In$_{2}$O$_{3}$ (amorphous), In atom (bonded to 5 O; 3.81 Å from the defect) at an O vacancy (charge +2; the missing O was bonded to 4 In; nearest metals In at 2.4 Å, In at 2.4 Å, In at 2.4 Å, In at 2.5 Å and In at 3.1 Å) by DFT (r2SCAN) (remark: not checked against measurements; a learned potential made the glass; without the cell's charged background, about 0.2 eV higher per unit of positive charge; with the core hole its sign may differ) → initial-state In 1s binding-energy shift (relative to its element's mean in the defect-free film) -0.25 eV, initial-state In 1s binding-energy shift (relative to the same atom without the defect) 0.17 eV
amorphous In-Zn oxide (In:Zn = 5:1), In atom (bonded to 5 O; to 6 O without the defect; 2.96 Å from the defect) at an O vacancy (charge +2; the missing O was bonded to 4 In; nearest metals In at 1.8 Å, In at 2.4 Å, In at 2.9 Å, In at 3.0 Å and Zn at 3.2 Å) by DFT (r2SCAN) (remark: not checked against measurements; a learned potential made the glass; without the cell's charged background, about 0.2 eV higher per unit of positive charge; with the core hole its sign may differ) → initial-state In 1s binding-energy shift (relative to its element's mean in the defect-free film) 0.01 eV, initial-state In 1s binding-energy shift (relative to the same atom without the defect) 0.16 eV
a-InGaO (In:Ga = 2:1), In atom (bonded to 5 O and 1 H; to 6 O without the defect; 2.00 Å from the defect) at an O vacancy with one H 2.6 Å away (charge -1; as H on metal; the missing O was bonded to 3 In and 1 Ga; the metals nearest to the vacant site are In at 1.7 Å, Ga at 2.2 Å, In at 2.2 Å, Ga at 2.5 Å and Ga at 3.5 Å) by DFT (r2SCAN) (remark: not checked against measurements; a learned potential made the glass; metals trap two of the electrons, and in HSE06 such forms are almost never as stable as charge +1; without the cell's charged background, about 0.2 eV higher per unit of positive charge; with the core hole its sign may differ) → initial-state In 1s binding-energy shift (relative to its element's mean in the defect-free film) 0.53 eV, initial-state In 1s binding-energy shift (relative to the same atom without the defect) 0.03 eV
a-InGaO (In:Ga = 3:1), In atom (bonded to 5 O; 2.61 Å from the defect) at an O vacancy (charge +2; the missing O was bonded to 3 In and 1 Ga; nearest metals In at 2.0 Å, In at 2.0 Å, Ga at 2.2 Å, In at 2.6 Å and Ga at 3.7 Å) by DFT (r2SCAN) (remark: not checked against measurements; a learned potential made the glass; without the cell's charged background, about 0.2 eV higher per unit of positive charge; with the core hole its sign may differ) → initial-state In 1s binding-energy shift (relative to its element's mean in the defect-free film) 0.24 eV, initial-state In 1s binding-energy shift (relative to the same atom without the defect) 0.00 eV
In-Ga-Zn oxide (amorphous, 3:1:1 metal atomic ratio), In atom (bonded to 5 O; 3.65 Å from the defect) at interstitial H (charge -1; as a hydroxyl; nearest metals In at 2.7 Å, In at 2.7 Å, In at 2.7 Å, In at 2.8 Å and Ga at 3.1 Å) by DFT (r2SCAN) (remark: not checked against measurements; a learned potential made the glass; metals trap two of the electrons, and in HSE06 such forms are almost never as stable as charge +1; includes a lasting rearrangement of the glass; without the cell's charged background, about 0.2 eV higher per unit of positive charge; with the core hole its sign may differ) → initial-state In 1s binding-energy shift (relative to its element's mean in the defect-free film) -0.35 eV, initial-state In 1s binding-energy shift (relative to the same atom without the defect) -0.60 eV
In-Ga-Zn oxide (amorphous, 10:1:1 metal atomic ratio), In atom (bonded to 5 O; to 6 O without the defect; 2.40 Å from the defect) at an O vacancy (charge 0; the missing O was bonded to 4 In; nearest metals In at 1.5 Å, In at 1.9 Å, In at 2.4 Å, In at 2.6 Å and In at 3.7 Å) by DFT (r2SCAN) (remark: not checked against measurements; a learned potential made the glass; includes a lasting rearrangement of the glass; with the core hole its sign may differ) → initial-state In 1s binding-energy shift (relative to its element's mean in the defect-free film) 0.25 eV, initial-state In 1s binding-energy shift (relative to the same atom without the defect) 0.39 eV
In-Ga-Zn oxide (amorphous, 2:3:1 metal atomic ratio), In atom (bonded to 5 O; to 4 O without the defect; 2.80 Å from the defect) at interstitial H (charge -1; as a hydroxyl; nearest metals Ga at 2.3 Å, In at 2.8 Å, In at 2.8 Å, In at 2.9 Å and Ga at 2.9 Å) by DFT (r2SCAN) (remark: not checked against measurements; a learned potential made the glass; metals trap two of the electrons, and in HSE06 such forms are almost never as stable as charge +1; includes a lasting rearrangement of the glass; without the cell's charged background, about 0.2 eV higher per unit of positive charge; with the core hole its sign may differ) → initial-state In 1s binding-energy shift (relative to its element's mean in the defect-free film) -0.03 eV, initial-state In 1s binding-energy shift (relative to the same atom without the defect) 0.00 eV
In-Ga-Zn oxide (amorphous, 2:1:2 metal atomic ratio), In atom (bonded to 6 O; to 5 O without the defect; 3.82 Å from the defect) at interstitial H (charge -1; as a hydroxyl; nearest metals In at 2.6 Å, Zn at 2.6 Å, Zn at 2.6 Å, In at 2.7 Å and In at 2.8 Å) by DFT (r2SCAN) (remark: not checked against measurements; a learned potential made the glass; it may ionize in a larger cell; metals trap two of the electrons, and in HSE06 such forms are almost never as stable as charge +1; without the cell's charged background, about 0.2 eV higher per unit of positive charge; with the core hole its sign may differ) → initial-state In 1s binding-energy shift (relative to its element's mean in the defect-free film) 0.19 eV, initial-state In 1s binding-energy shift (relative to the same atom without the defect) 0.05 eV